First-principles data

crystal, space group, system, method, result
Mg2S4Ti, "P-3m1, no. 164", -, DFT (PBEsol), lowest Γ-point phonon frequency excluding acoustic modes (imaginary reported as negative) 90.16 cm^-1; average high-frequency dielectric constant 6.007; directionally averaged long-wavelength refractive index 2.451
Li3VO4, P2/c, -2% uniaxial strain along [010], r2SCAN meta-GGA, conduction-band effective mass 3.30 m0
51R-CSi, "R3m, no. 160", +2.4% uniaxial strain along [0001], Tersoff (force field), "energy relative to the unstrained structure 9.756 meV per atom; uniaxial stress (+ tensile, − compressive) 12.73 GPa"
BiInPd3Sn, "R3, no. 146", -, DFT (PBEsol), atomic volume 20.1 Å³ per atom